crystal	symmetry	case	observed	functional	remark	result
LiMgCl2Br	P21/m	-	-	hybrid DFT (HSE06)	-	volume 23.0 Å³ per atom
Y3NiIn3Si2	P31m	neutral Y vacancy, 27-atom cell	-	r2SCAN+SOC	-	density of states within about 0.4 eV of the Fermi level 0.414 states/eV per atom
(001)-oriented Rb2VSe5 surface	C2	14.8 Å thick film	-	GAM	not the ground state	net magnetic moment 0.01 μB per atom
ZnTiO3	P-1	-	ZnTiO3 (R-3): band gap 3.1 eV	r2SCANh	-	calculated widest gap near the Fermi level 4.712 eV; calculated gap between filled and empty levels 4.712 eV
Zr2Nb2C3	R-3m	(11-20) surface, 8.0 Å film	-	hybrid DFT (HSE06)	-	calculated band gap 0.00 eV
ordered Mg0.5Zn0.5Se0.5Te0.5	R3m	-	-	sX-LDA	-	calculated widest gap near the Fermi level 2.087 eV; calculated gap between filled and empty levels 2.087 eV
(001)-oriented pyrite NaO2 surface	-	10.9 Å thick film	-	rVV10	-	calculated smallest direct gap 0.677 eV
(10-10)-oriented Sr2CdO3 surface	P-3m1	12.3 Å thick film	-	hybrid DFT (HSE06)	-	calculated smallest direct gap 2.658 eV
Nb2TaMo3W3	Cm	-	-	hybrid DFT (HSE06)	doubtful: it includes the strain energy of another functional's geometry	energy of mixing from Nb2TaW6 and Nb2TaMo6 in the C2/m structure -3.756 meV/atom
(111)-oriented Ca8Rh surface	Fm-3m	6.4 Å thick film	-	hybrid DFT (HSE06)	-	calculated band gap 0.00 eV
(100)-oriented Na2LiPSe4 surface	I-4	14.2 Å thick film	-	hybrid DFT (HSE06)	-	electron affinity 3.67 eV
Nb3S4	P63/m	-	-	HSEsol	-	density of states within about 0.4 eV of the Fermi level 0.295 states/eV per atom
As9Se2S4	P-1	-	-	HSE06+D3(BJ)	doubtful: it includes the strain energy of another functional's geometry	formation energy 0.02 eV per atom
SrZnC2N4	P21/m	substitutional Si impurity at the C site (site 1 of 2), site fraction 1/8	-	DFT-PBEsol	-	substitution energy 1.71 eV
HfAuIn	Cmcm	(001) surface, 8.4 Å film	-	optB86b-vdW	doubtful: it includes the strain energy of another functional's geometry	surface energy 1.46 J/m²
TiNi5Si	P4/mmm	neutral antisite Ni on the Ti sublattice, 28-atom simulation cell, with respect to the elemental phases	-	hybrid DFT (HSE06)	doubtful: it includes the strain energy of another functional's geometry	formation energy 1.86 eV
Ni2Cu7	P-31m	(10-10) surface, 7.5 Å film	-	DFT (r2SCAN)	-	mean distance to the nearest neighbour 2.420 Å; distance between the film's outermost nuclei 6.145 Å; shortest distance between two atoms 2.345 Å
HfTa2TiSe8	-	Br substituting for Se (site 1 of 8) in a sheet, 1 in 32	-	hybrid DFT (HSE06)	-	density of states within about 0.4 eV of the Fermi level 0.212 states/eV per atom
Sr2MgZn	P4/mmm	-	-	hybrid DFT (HSE06)	-	formation energy -0.09 eV per atom
(110)-oriented Lu2Ge2O7 surface	C2/m	16.1 Å thick film	-	r2SCAN+D3(BJ)	-	surface energy 1.22 J/m²
CrRh2Pt3	Cm	-	-	DFT-PBEsol	-	mean distance from Rh to its 12 nearest neighbours 2.704 Å; mean distance from Pt to its 12 nearest neighbours 2.717 Å
Bi10Te3	R-3m	neutral vacant Bi site (site 2 of 5), simulation box of 52 atoms	-	DFT (LDA)	-	density of states within about 0.4 eV of the Fermi level 0.269 states/eV per atom
Ba2AuSe	Cmcm	(001) surface, 11.8 Å film	-	DFT (r2SCAN)	-	work function 2.17 eV
Bi2SO6	C2/c	substitutional vanadium impurity at the S site, site fraction 1/4	-	hybrid DFT (HSE06)	-	calculated widest gap near the Fermi level 3.543 eV; calculated gap between filled and empty levels 0.000 eV
PtAg3	Pm-3m	Cd substituting for Ag, 1 in 24	-	hybrid DFT (HSE06)	-	substitution energy -0.85 eV
MnBiSe2Br	-	film with its surfaces parallel to the (001) planes, thickness ≈ 13 Å, In substituted for the outermost Bi	-	DFT (r2SCAN)	-	density of states within about 0.2 eV of the Fermi level 0.206 states/eV per atom; spin polarisation near the Fermi level 94.68 %; largest spin moment on one atom 4.362 μB
(110)-oriented Pt3PdNi4 surface	P4mm	3.8 Å thick film	-	hybrid DFT (HSE06)	-	calculated band gap 0.00 eV
VIr3	Pm-3m	-	-	SOGGA	-	density of states within about 0.4 eV of the Fermi level 0.645 states/eV per atom
RaPdO2	Cmcm	substitutional N impurity at the O site, site fraction 1/16	-	DFT-PBEsol	doubtful: the moment doesn't fit the electron count, so bands are partly filled on this k-mesh	net spin moment of the cell 0.534 μB; largest spin moment on one atom 0.159 μB
AgBi2O3F	P21/m	-	-	SevenNet-l3i5+D3(BJ) (machine-learned potential)	-	volume 16.4 Å³ per atom
Hf6InGaN	P3m1	-	-	PET-OMAD-S (machine-learned potential)	-	transverse speed of sound in a polycrystal 2.009 km/s; elastic Debye temperature 253.5 K
Cu4ZnAl3	Pmma	substitutional Sn impurity at the Al site (site 1 of 3), site fraction 1/12	-	hybrid DFT (HSE06)	-	density of states within about 0.4 eV of the Fermi level 0.178 states/eV per atom